Computed values

Al4CuPtSc2 (Amm2) by PBEsol => Debye temperature ΘD from the average sound velocity 450.2 K
RuTaTiW (P4mm) by r2SCAN => electrical resistivity at 300 K 9.9 μΩ-cm